Computed values

Compound  System  Method  Remark  Total in-plane IR intensity per cell (both components added) [km/mol]
OH-terminated α-cristobalite SiO2(101) with 4.9 single Si-OH groups per nm²  band of the bend of OH bonded to Si (the higher in wavenumber of 2 such; one mode per cell) at the reacting site after the step Hf-O-H* + SiCl4 → Hf-O-SiCl3* + HCl (earlier: HfCl4 binds at O-H and loses Cl as HCl, then H2O replaces the grafted group's Cl with OH, releasing HCl (three times)), 1.6 nm² cell  GGA-PBEsol  not checked against measurements; a dipole slope is far from the other methods'; the product may have lower forms; rough, from few k-points  68